Formula & Theory & Remark & EWF [eV] \\
\hline
Hf3In on top of a-Al2O3 & r2SCAN & a learned potential made the glass; this method failed a lab check: effective work function on HfO₂ & 3.88 \\
Sn on top of a-HfO2 & r2SCAN & a learned potential made the glass; this method failed a lab check: effective work function on HfO₂ & 4.20 \\
Ti3In on top of a-ZrO2 & r2SCAN & a learned potential made the glass; this method failed a lab check: effective work function on HfO₂ & 3.83 \\
BaZr on top of a-Al2O3 & r2SCAN & a learned potential made the glass; this method failed a lab check: effective work function on HfO₂ & 3.25 \\
GaIn on top of a-Al2O3 & r2SCAN & a learned potential made the glass; this method failed a lab check: effective work function on HfO₂ & 3.96 \\
Y3Au on top of a-HfO2 & r2SCAN & a learned potential made the glass; this method failed a lab check: effective work function on HfO₂ & 3.23 \\
Ni3Ti on amorphous Al2O3 & r2SCAN & a learned potential made the glass; this method failed a lab check: effective work function on HfO₂ & 4.17 \\
Ca3Ti on top of a-HfSiO4 & r2SCAN & a learned potential made the glass; this method failed a lab check: effective work function on HfO₂ & 3.76 \\
MnPt on amorphous Al2O3 & r2SCAN & a learned potential made the glass; this method failed a lab check: effective work function on HfO₂ & 4.83 \\
HfPd on top of a-HfO2 & r2SCAN & a learned potential made the glass; this method failed a lab check: effective work function on HfO₂ & 3.55 \\
Sr3Fe on top of a-ZrO2 & r2SCAN & a learned potential made the glass; this method failed a lab check: effective work function on HfO₂ & 3.58 \\
AgCd on top of a-ZrO2 & r2SCAN & a learned potential made the glass; this method failed a lab check: effective work function on HfO₂ & 3.95 \\